DFT results

With r2SCAN meta-GGA, we obtain for Y$_{4}$Cu$_{3}$Ga (#166) an average Y Bader charge of 1.51 e, an average Cu Bader charge of -1.47 e and an average Ga Bader charge of -1.65 e.

Calculations on Pt$_{2}$GeSi$_{2}$ (#11) with r2SCAN meta-GGA yield an average Pt Bader charge of -1.30 e, an average Ge Bader charge of 0.59 e and an average Si Bader charge of 1.00 e.

With r2SCAN meta-GGA, we obtain for NiRh$_{2}$Pt$_{9}$ (#123) an average Ni Bader charge of 0.55 e, an average Rh Bader charge of 0.30 e and an average Pt Bader charge of -0.13 e.

With r2SCAN+rVV10, we obtain for Hg$_{3}$TeS$_{2}$F$_{6}$ (#164) an average Hg Bader charge of 0.78 e, an average Te Bader charge of 2.78 e, an average S Bader charge of -0.31 e and an average F Bader charge of -0.75 e.

Calculations on Ti$_{2}$NbGe$_{6}$ (#21) with r2SCAN meta-GGA yield an average Ti Bader charge of 1.28 e, an average Nb Bader charge of 0.93 e and an average Ge Bader charge of -0.58 e.

With r2SCAN meta-GGA, we obtain for Zr4Nb2C3Sb3 (C2/c) an average Zr Bader charge of 1.66 e, an average Nb Bader charge of 1.31 e, an average C Bader charge of -2.07 e and an average Sb Bader charge of -1.01 e.

Calculations on HfTa$_{3}$B$_{4}$ (#25) with r2SCAN meta-GGA yield an average Hf Bader charge of 1.49 e, an average Ta Bader charge of 1.06 e and an average B Bader charge of -1.17 e.

With r2SCAN+U, we obtain for YCu$_{2}$F$_{6}$ (#12) an average Y Bader charge of 2.42 e, an average Cu Bader charge of 1.13 e and an average F Bader charge of -0.78 e.

With r2SCAN meta-GGA, we obtain for ThCr2Si2-type Co<sub>2</sub>P<sub>2</sub>Sm an average Sm Bader charge of 1.58 e, an average Co Bader charge of 0.03 e and an average P Bader charge of -0.82 e.

With r2SCAN meta-GGA, we obtain for La$_{2}$CoGa$_{6}$ (#225) an average La Bader charge of 1.34 e, an average Co Bader charge of -0.30 e and an average Ga Bader charge of -0.40 e.

Calculations on Sc$_{2}$Mg$_{2}$PtAuZn$_{2}$ (#115) with r2SCAN meta-GGA yield an average Sc Bader charge of 1.56 e, an average Mg Bader charge of 1.58 e, an average Pt Bader charge of -2.46 e, an average Au Bader charge of -2.15 e and an average Zn Bader charge of -0.84 e.

With r2SCAN meta-GGA, we obtain for MnRh$_{5}$Zn$_{4}$ (#123) an average Mn Bader charge of 0.85 e, an average Rh Bader charge of -0.54 e and an average Zn Bader charge of 0.46 e.

With r2SCAN meta-GGA, we obtain for ZrPd9In2 (P4/mmm) an average Zr Bader charge of 1.83 e, an average Pd Bader charge of -0.39 e and an average In Bader charge of 0.83 e.

Calculations on Er$_{7}$FeI$_{12}$ (#148) with r2SCAN+rVV10 yield an average Er Bader charge of 1.56 e, an average Fe Bader charge of -2.63 e and an average I Bader charge of -0.69 e.

With r2SCAN+rVV10, we obtain for C$_{20}$H$_{12}$FeN$_{8}$Pt (#2) an average Fe Bader charge of 1.42 e, an average Pt Bader charge of 0.62 e, an average C Bader charge of 0.28 e, an average N Bader charge of -1.08 e and an average H Bader charge of 0.09 e.

With r2SCAN+rVV10, we obtain for LiYbBi (#62) an average Li Bader charge of 0.85 e, an average Yb Bader charge of 1.28 e and an average Bi Bader charge of -2.13 e.

Calculations on C12H8ClNO5S (P-1) with r2SCAN+rVV10 yield an average C Bader charge of 0.05 e, an average H Bader charge of 0.12 e, an average O Bader charge of -0.99 e, an average N Bader charge of 0.38 e, an average S Bader charge of 3.25 e and an average Cl Bader charge of -0.26 e.

With r2SCAN meta-GGA, we obtain for ScNbPd$_{2}$Sn$_{2}$ (#31) an average Sc Bader charge of 1.61 e, an average Nb Bader charge of 1.29 e, an average Pd Bader charge of -1.37 e and an average Sn Bader charge of -0.08 e.

With r2SCAN+rVV10, we obtain for C$_{14}$H$_{10}$ClNO$_{3}$S (#2) an average C Bader charge of 0.12 e, an average H Bader charge of 0.09 e, an average O Bader charge of -1.31 e, an average N Bader charge of -1.40 e, an average S Bader charge of 3.10 e and an average Cl Bader charge of -0.26 e.

With r2SCAN meta-GGA, we obtain for FeNiAs (#129) an average Fe Bader charge of 0.42 e, an average Ni Bader charge of 0.05 e and an average As Bader charge of -0.47 e.

Calculations on Ba$_{10}$Bi$_{4}$O$_{3}$ (#139) with r2SCAN+rVV10 yield an average Ba Bader charge of 1.21 e, an average Bi Bader charge of -1.89 e and an average O Bader charge of -1.49 e.

Calculations on La$_{2}$Y$_{2}$CBi$_{2}$ (#139) with r2SCAN+rVV10 yield an average La Bader charge of 1.37 e, an average Y Bader charge of 1.60 e, an average C Bader charge of -2.21 e and an average Bi Bader charge of -1.86 e.

With r2SCAN meta-GGA, we obtain for NiCu$_{2}$ (#62) an average Ni Bader charge of -0.06 e and an average Cu Bader charge of 0.03 e.

Calculations on Hf$_{6}$RhTe$_{2}$ (#189) with r2SCAN meta-GGA yield an average Hf Bader charge of 0.97 e, an average Rh Bader charge of -2.39 e and an average Te Bader charge of -1.72 e.